Simulation summary

formula; space group; case; functional; remark; result
BaMgAu; #187; barium-site potassium (K_{Ba}), 1/8 substitution; GGA-PBEsol; -; density of states N(E) averaged over approximately E_F ± 0.4 eV 0.687 states/eV per atom
Cu8SnGe; P422; -; r²SCAN; -; "density of states N(E) averaged over approximately E_F ± 0.4 eV 0.282 states/eV per atom; E_Hill 74.31 GPa"
TiSi2; P3212; Ni substituting for Ti, 1 in 9; LDA; -; density of states N(E) averaged over approximately E_F ± 0.4 eV 0.411 states/eV per atom
TiPt2SSe5; #156; -; optB88-vdW; -; density of states N(E) averaged over approximately E_F ± 0.4 eV 0.233 states/eV per atom
MgTi2Pd4Zn; R-3m; neutral Pd vacancy (8-fold site), 32-atom cell; r²SCAN; -; density of states N(E) averaged over approximately E_F ± 0.4 eV 0.782 states/eV per atom
CaY3Zr2N6; #12; -; GGA-PBEsol; -; "density of states N(E) averaged over approximately E_F ± 0.4 eV 0.141 states/eV per atom; G_VRH 137.8 GPa; E_Hill 332.0 GPa; ν_H 0.204; polycrystalline longitudinal elastic wave velocity v_l 7.884 km/s; polycrystalline transverse sound velocity 4.807 km/s"
YNi4Zn8; C2/m; -; HSE06; -; density of states N(E) averaged over approximately E_F ± 0.4 eV 0.384 states/eV per atom
NpFe4Al8; #139; aluminum-site silicon (Si_{Al}) (14-fold site), x_Si = 6.25%; GGA-PBEsol; doubtful; "density of states N(E) averaged over approximately E_F ± 0.4 eV 0.987 states/eV per atom; spin polarization ratio near the Fermi energy 29.60 %; total spin magnetic moment of the cell 16.58 Bohr magnetons; largest atomic spin magnetic moment 3.142 Bohr magnetons"
Mg2YAg; #63; yttrium-site titanium (Ti_{Y}), 1/8 substitution; HISS; -; "density of states N(E) averaged over approximately E_F ± 0.4 eV 0.465 states/eV per atom; spin polarization ratio near the Fermi energy -1.67 %; largest atomic spin magnetic moment 1.690 Bohr magnetons"
SnSbAs2; #160; tin-site aluminum (Al_{Sn}), 1/7 substitution; HSE06; -; density of states N(E) averaged over approximately E_F ± 0.4 eV 0.329 states/eV per atom
Si7C; Pm; P substituting for Si (site 5 of 7), 7.14% P; WC; -; density of states N(E) averaged over approximately E_F ± 0.4 eV 0.201 states/eV per atom
BaLaCuO4; #107; neutral vacancy on the oxygen sublattice (V_{O}) (next to 1 Cu and 1 La), calculated in a cell of 35 atoms; HSE06; -; density of states N(E) averaged over approximately E_F ± 0.4 eV 0.160 states/eV per atom
Pt2AuCu2Pd3; #12; -; LDA; -; density of states N(E) averaged over approximately E_F ± 0.4 eV 0.944 states/eV per atom
Cu3AsS4; #215; copper-site gallium (Ga_{Cu}), 1/12 substitution; r²SCAN; -; density of states N(E) averaged over approximately E_F ± 0.4 eV 0.342 states/eV per atom
HfTa2MoC3; #8; -; r²SCAN+SOC; -; density of states N(E) averaged over approximately E_F ± 0.4 eV 0.253 states/eV per atom
Yb2Pd3Ir; #166; -; r²SCAN; doubtful: two programs disagree under PBEsol; "density of states N(E) averaged over approximately E_F ± 0.4 eV 0.458 states/eV per atom; energy of mixing ΔE_mix (reference states: YbIr2 and YbPd2, both in space group Fd-3m) 41.90 meV/atom"
Nb3B2; #127; niobium-site zinc (Zn_{Nb}) (12-fold site), 1/18 substitution; HSE06; -; density of states N(E) averaged over approximately E_F ± 0.4 eV 0.251 states/eV per atom
Sc8SiAs3Te4; #166; tellurium-site sulfur (S_{Te}) (site 1 of 2), 1/8 substitution; GGA-PBEsol; -; density of states N(E) averaged over approximately E_F ± 0.4 eV 0.383 states/eV per atom
Nb6NiAu; #200; nickel-site platinum (Pt_{Ni}), 1/4 substitution; r²SCAN; -; density of states N(E) averaged over approximately E_F ± 0.4 eV 1.104 states/eV per atom
Ti5Te4; #87; titanium-site chromium (Cr_{Ti}) (12-fold site), 1/15 substitution; HSEsol; -; density of states N(E) averaged over approximately E_F ± 0.4 eV 0.506 states/eV per atom
Ta4CuGa; P4/mcc; neutral Ta-on-Cu antisite, 24-atom cell; EV93; -; density of states N(E) averaged over approximately E_F ± 0.4 eV 0.664 states/eV per atom
FeAl6Ge2; #157; germanium-site arsenic (As_{Ge}), 1/12 substitution; HISS; doubtful: the cells may differ in a second way, such as a distortion that only some of them made, so their differences needn't come from the stated change; density of states N(E) averaged over approximately E_F ± 0.4 eV 0.185 states/eV per atom
Pd13Te3; #227; tellurium-site bromine (Br_{Te}) (site 2 of 2), 1/6 substitution; BEEF-vdW; -; density of states N(E) averaged over approximately E_F ± 0.4 eV 0.631 states/eV per atom
Hf2ZnC; R-3m; -; HSE06; -; density of states N(E) averaged over approximately E_F ± 0.4 eV 0.337 states/eV per atom